Simulation summary

* an isolated pair of neutral Mo and Ag atoms, lowest electronic state found: scalar-relativistic r2SCAN energy gap between the two lowest electronic configurations found at 1.4 Å 0.10 eV, energy gap between the two lowest electronic configurations found at 1.5 Å 0.32 eV, energy gap between the two lowest electronic configurations found at 1.6 Å 0.77 eV
* pair of neutral Co and Ru atoms in vacuum, lowest-lying electronic state obtained: scalar-relativistic r2SCAN energy gap between the two lowest electronic configurations found at 0.3 Å 0.67 eV, energy gap between the two lowest electronic configurations found at 0.45 Å 0.98 eV, energy gap between the two lowest electronic configurations found at 0.7 Å 0.63 eV, energy gap between the two lowest electronic configurations found at 0.8 Å 0.47 eV, energy gap between the two lowest electronic configurations found at 0.9 Å 0.01 eV, energy gap between the two lowest electronic configurations found at 1 Å 0.21 eV